Calculated properties

With DFT-LDA, we obtain for BaPbSn2O6 (#123) a bulk modulus of 171 GPa.
With PET-OMat-S (machine-learned potential), we obtain for IrNi3Si4 (#6) a bulk modulus of 176 GPa.
Calculations on BiTiO3 (#160) with MACE-MPA-0 (machine-learned potential) yield a bulk modulus of 107 GPa.
With PET-MAD-S 1.6 (machine-learned potential), we obtain for Li5NaCl6 (#12) a bulk modulus of 34 GPa.
With PET-OMat-S (machine-learned potential), we obtain for V2PbGe (#47) a bulk modulus of 111 GPa.
In the lab, Te (P3121) shows a bulk modulus of 23 GPa (298 K, isothermal). With revPBE+D3(BJ), we obtain for trigonal Te (P3121) a bulk modulus of 44 GPa.
With PET-OMat-S (machine-learned potential), we obtain for MnFe2PtPd8 (#25) a bulk modulus of 152 GPa.
With GGA-PBEsol, we obtain for ordered Al0.5Ga1.5O3 (#8) a bulk modulus of 175 GPa.